First-principles data

## K2 S2 Se1 (Cmc2_1, No. 36)
r2SCAN+rVV10 results
hydrostatic piezoelectric strain constant: 8.9 pC/N
minimum principal strain per unit electric field along the polar axis: -2.7 pC/N
largest shear piezoelectric strain constant: 13.5 pC/N
maximum thickness-shear electromechanical coupling coefficient k²: 3.4 %

## Ag1 Ga1 Ge1 O4 (R3c, No. 161)
r²SCAN results
hydrostatic piezoelectric strain constant: 3.0 pC/N
minimum principal strain per unit electric field along the polar axis: -2.64 pC/N
largest shear piezoelectric strain constant: 13.2 pC/N
maximum thickness-shear electromechanical coupling coefficient k²: 6.9 %

## ordered Mg0.4Cd0.6Se (I-4m2, No. 119)
r²SCAN results
hydrostatic piezoelectric strain constant: 0.0 pC/N
largest shear piezoelectric strain constant: 8.9 pC/N
maximum thickness-shear electromechanical coupling coefficient k²: 2.2 %
thin-film sensor figure of merit (FOM) under substrate clamping: 2.8 GV/m

## chalcopyrite ZnSnAs2
r²SCAN results
hydrostatic piezoelectric strain constant: 0.0 pC/N
largest shear piezoelectric strain constant: 2.1 pC/N
maximum thickness-shear electromechanical coupling coefficient k²: 0.1 %

## Cu1 Ga1 Te4 Zn2 (I-42m, No. 121)
r2SCAN+rVV10 results
hydrostatic piezoelectric strain constant: 0.0 pC/N
largest shear piezoelectric strain constant: 1.9 pC/N
maximum thickness-shear electromechanical coupling coefficient k²: 0.1 %

## Ca1 Ge1 Li2 O4 (I-42m, No. 121)
r²SCAN results
hydrostatic piezoelectric strain constant: 0.0 pC/N
largest shear piezoelectric strain constant: 39.9 pC/N
maximum thickness-shear electromechanical coupling coefficient k²: 22.2 %

## Ga1 Mg2 O6 Sb1 (R3, No. 146)
r²SCAN results
hydrostatic piezoelectric strain constant: 0.71 pC/N
minimum principal strain per unit electric field along the polar axis: 0.0 pC/N
largest shear piezoelectric strain constant: 2.5 pC/N
maximum thickness-shear electromechanical coupling coefficient k²: 0.5 %

## Ga1 O3 Sc1 (P6_3cm, No. 185)
r²SCAN results
hydrostatic piezoelectric strain constant: 0.8 pC/N
minimum principal strain per unit electric field along the polar axis: -0.84 pC/N
largest shear piezoelectric strain constant: 2.7 pC/N
maximum thickness-shear electromechanical coupling coefficient k²: 0.5 %

## Ge1 O2 (I-43m, No. 217)
r²SCAN results
hydrostatic piezoelectric strain constant: 0.0 pC/N
largest shear piezoelectric strain constant: 10.6 pC/N
maximum thickness-shear electromechanical coupling coefficient k²: 5.2 %

## Ge1 Hg1 Na2 O4 (I-4, No. 82)
r²SCAN results
hydrostatic piezoelectric strain constant: 0.0 pC/N
largest shear piezoelectric strain constant: 41.4 pC/N
maximum thickness-shear electromechanical coupling coefficient k²: 22.8 %

## Ag3PSe4 (Pmn21)
r²SCAN results
hydrostatic piezoelectric strain constant: 3.4 pC/N
minimum principal strain per unit electric field along the polar axis: -7.86 pC/N
largest shear piezoelectric strain constant: 16.7 pC/N
maximum thickness-shear electromechanical coupling coefficient k²: 3.8 %